Calculated properties

| Formula | Space group | Case | Theory | Remark | Result |
|---|---|---|---|---|---|
| ZrO₂:Y (monoclinic P21/c, Y = 12.5% of cations, compensating V_O = 3.12% of O sites, adjacent cation planes ⊥ polar-phase b filled sequentially with Y) | - | Zr₂₈Y₄O₆₂ supercell, zero stress | LDA | - | one third of the trace of the static dielectric tensor at fixed strain 18.9; one third of the trace of the optical dielectric tensor 5.11; smallest principal component of the clamped static dielectric tensor 16.2; median principal value of the static relative permittivity tensor, constant strain 19.8; highest principal static relative permittivity at constant strain 20.6 |
| freestanding anatase (I41/amd) TiO₂ (112) slab with 6 cation layers | - | double-sided H₂O adsorption, 3 per side per 29 Å² cell | one-shot HSE06 on r²SCAN+rVV10 orbitals and geometries | not checked against measurements; some molecules are loosely bound and turn easily; sensitive to the arrangement of H; the k-mesh can miss a band edge | IP (average of both sides) 7.78 eV |
| gas-phase reaction HfH3 → HfH2 + H | - | - | a collision-limit estimate on ωB97M-V//PBE0-D3(BJ) | not checked against measurements; spin-contaminated | log10 of the upper limit to the high-pressure-limit rate constant (s⁻¹) at 200 °C -18.4; log10 of the upper limit to the high-pressure-limit rate constant (s⁻¹) at 300 °C -12.4; log10 of the upper limit to the high-pressure-limit rate constant (s⁻¹) at 400 °C -8.2 |
| clean Cu(111) surface | - | reaction Hf(OtBu)4 → C16H35HfO4* + H* (by C-H scission; Hf(OtBu)4 = tetrakis(tert-butoxo)hafnium) at a full inhibitor layer of 3-hexyne (bound by hexyne → C6H9* + ½ H2; 2.7 per nm²), less one molecule per cell,, 10 Pa gas pressure, 1.48 nm² cell | transition-state theory on r²SCAN+rVV10 | not checked against measurements; assumes that the H is carried off; the inhibitors move aside, over an unknown barrier; with estimated vibrations | common logarithm of the net per-site reaction rate in s⁻¹ at 150 °C, competition from other reactions ignored -12.4; common logarithm of the net per-site reaction rate in s⁻¹ at 250 °C, competition from other reactions ignored -11.1; common logarithm of the net per-site reaction rate in s⁻¹ at 350 °C, competition from other reactions ignored -10.2 |
| cubic RuSi | Pm-3m | B bound to the Si vacancy | RPBE on rescaled r²SCAN geometries | not checked against measurements | log10 of the vacancy concentration per host atom required to trap 50% of the B at 100 °C -19.2; log10 of the vacancy concentration per host atom required to trap 50% of the B at 400 °C -11.1; log10 of the vacancy concentration per host atom required to trap 50% of the B at 800 °C -7.3 |
| low-density amorphous InGaZnO₄ (5.53 g/cm³) | - | Zn atom (bonded to 4 O and 1 H; to 4 O without the defect; 1.81 Å from the defect) at an O vacancy holding two H (charge 0; as two H on metals; the missing O was bonded to 3 In and 1 Ga; nearest metals Ga at 1.9 Å, In at 2.3 Å, In at 2.4 Å, In at 2.8 Å and In at 3.6 Å) | HSE06 on r²SCAN geometries | such values missed their lab check; a learned potential made the glass; includes a lasting rearrangement of the glass; the sign means little, as η is near 1 | nuclear quadrupole coupling constant C_Q of ⁶⁷Zn 7.1 MHz |
| Σ75 (7-51)[11-2] symmetric tilt grain boundary in CsCl-type NiAl | - | - | r²SCAN | not checked against measurements; may depend on the cell's size | interfacial energy of the grain boundary 1.335 J/m²; ΔV/A 0.32 Å |
| B + N system (two neutral atoms in free space) | - | lowest electronic state found, head-on collision, vs. center-of-mass energy | scalar-relativistic Hartree-Fock | not checked against measurements | apsis of the collision at 1000 eV 0.1893 Å; apsis of the collision at 3000 eV 0.0971 Å |
| freestanding HfO₂ thin film with (111) surfaces and 5 cation layers derived from the cubic P-43m structure | - | at -4.5% biaxial strain, bare, held to its symmetry | r²SCAN+rVV10 | not checked against measurements | xx component of the bulk stress tensor at equal strain (x along the 6.84 Å in-plane cell vector, positive for tension) -9.98 GPa; in-plane normal stress of the equally strained bulk transverse to the 6.84 Å lattice vector (positive in tension) -10.01 GPa; absolute value of the bulk shear stress τxy at the film's strain (x along the 6.84 Å lattice vector, z along the film normal) 0.03 GPa |
| quartz (SiO₂) | P3₂21 | interstitial oxygen, most stable configuration of each charge state | r²SCAN | not checked against measurements | lowest eigenvalue of the elastic dipole tensor in charge state 0 (positive for lattice expansion) -0.5 eV; second-largest principal component of the elastic dipole tensor for charge state 0 (positive if the defect expands the lattice) 0.6 eV; largest eigenvalue of the defect force-dipole tensor at charge 0 (positive when the defect expands the lattice) 12.0 eV |
| gaseous IrS2 | - | name: iridium disulfide | B2GP-PLYP-D3(BJ)//ωB97X-D3(BJ) | not checked against measurements | adiabatic electron affinity EA_ad 3.24 eV; anion vertical detachment energy 3.15 eV |
| AlCl₂ + CH₃Cl abstraction channel of the gas-phase AlCl₃ + CH₃ reaction | - | - | r²SCAN-D4//ωB97X-D3(BJ) | - | heat of reaction ΔH at 298 K 139.0 kJ/mol |